Task: estimate the r2SCAN+rVV10 result for the band of the Si-O stretch of OH bonded to Si (mixed with the motion of the slab's own bonds; bend of OH bonded to Si; the higher in wavenumber of 2 such; 2 modes per cell) at the reacting site before the step O-H* + O-SiMe2(NMe2)* → (O)2SiMe2* + HNMe2 (earlier: SiMe2(NMe2)2 binds at O-H and loses NMe2 as HNMe2) on amorphous SiO2 with 4.1 OH per nm² (1.5 nm² cell) (remark: not checked against measurements; one small patch, and a learned potential made the glass).
Answer: IR band intensity per simulation cell (electric field along the surface normal) 170 km/mol

Q: What does rev-vdW-DF2 give for the band of the rock of CH3 bonded to Si (mixed with the antisymmetric Si-C stretch of CH3 bonded to Si; the 2nd highest in wavenumber of 3 such; 2 modes per cell) at the reacting site after the step Si-H* + SiMe3(NMe2) → Si-SiMe3* + HNMe2 on Si(111), with one H on each top Si atom (1.2 nm² cell) (remark: not checked against measurements; the product may have lower forms)?
A: The IR band intensity per simulation cell (electric field along the surface normal) is 0.0 km/mol.

Q: What does rev-vdW-DF2 give for the band of the rock of NH2 bonded to two Si (one mode per cell) at the reacting site after the step N-H* + MoCl5 → N-MoCl4* + HCl on (0001) surface of β-Si3N4 bearing 6.0 NH2 and 6.0 NH per square nanometer (cell area 1.5 nm²) (remark: not checked against measurements; the product may have lower forms; less sure, as it couples to atoms that were held)?
A: The IR band intensity per simulation cell (electric field along the surface normal) is 3.3 km/mol.

Q: What does r2SCAN+rVV10 give for the band of the umbrella of CH3 bonded to O (3 modes per cell) at the reacting site after the step O-H* + Hf(OMe)4 → O-Hf(OMe)3* + MeOH on α-Al2O3(0001) (hydroxylated, bridging OH: 15.3 nm⁻²) (cell area 1.4 nm²) (remark: not checked against measurements; the product may have lower forms)?
A: The IR band intensity per simulation cell (electric field along the surface normal) is 0.8 km/mol.